First-principles data

zinc-blende SnC (F-43m), (110) surface, 9.0 Å film, hydrogen-capped | r2SCAN+D3(BJ) | electron affinity 2.71 eV